Within HSE06, the Lu-Sn pair (Lu_Hf–Sn_Hf) in monoclinic hafnium oxide (charge 0, spin 1/2, about C1 symmetry, nucleus: O with 3 Hf at 2.05 to 2.13 Å, 2.76 Å from the atom with the most spin) (remark: the sign means little, as η is near 1) is found to have a ¹⁷O CQ of -0.66 MHz and an asymmetry parameter of the electric-field-gradient (EFG) tensor of 0.93.